PBE+D3(BJ) predicts that ordered Cd0.25Zn0.75Se0.25S0.5Te0.25 (space group #25) has an energy of mixing from CdZn3Se3Te and CdZn3S3Te in the Pmm2 structure of 4.289 meV/atom.